Simulation summary

Compound, System, Method, Remark, Result
pristine aluminum (111) substrate, "surface Al atom (bonded to 9 Al, and to F of the adsorbate; 0.3 Å above the adsorbate-free surface's top heavy atom; one of 3 alike) beside intact adsorbed MoF6, coverage 0.91 × 10¹⁴ cm⁻²", r2SCAN on r2SCAN+rVV10 geometries, "at best metastable, as a reacted form is lower", "Bader charge of Al (ground state) 0.69 e; Bader charge of Al (with the core hole, counting its charge) -0.53 e; range of the initial-state Al 2p3/2 shifts over the like atoms (highest less lowest) 0.05 eV"
"bare, unpassivated (101̄0) AlN", "surface Al atom (bonded to 3 N, and to N of the adsorbate; level with the adsorbate-free surface's top heavy atom) beside reacted SiH3(NMe2) (split into C2H8NSi (on Al and N) and H (on Al)), coverage 1.08 × 10¹⁴ cm⁻²", r2SCAN on r2SCAN+rVV10 geometries, other products may be lower, "Bader charge of Al (ground state) 2.39 e; Bader charge of Al (with the core hole, counting its charge) 2.68 e"